| formula | case | method | remark | quadrupole interaction constant eQV_zz/h for zirconium-91 [MHz] |
|---|---|---|---|---|
| baddeleyite (ZrO₂) | V_O–Nb_Zr complex, charge 0, spin 1/2, on the O site with 4 Zr at a mean 2.21 Å, about C1 symmetry, nucleus: Zr with 6 O at 2.07 to 2.22 Å, 3.39 Å from the atom with the most spin | PBEsol on HSE06 geometries | not checked against measurements | -42.0 |